Computed values

| compound | space group | system | theory | calculated minimum direct energy gap [eV] |
|---|---|---|---|---|
| Al<sub>2</sub>PN | #8 | (010) surface plane, 5.2 Å thin film | HSE06@PBE | 2.919 |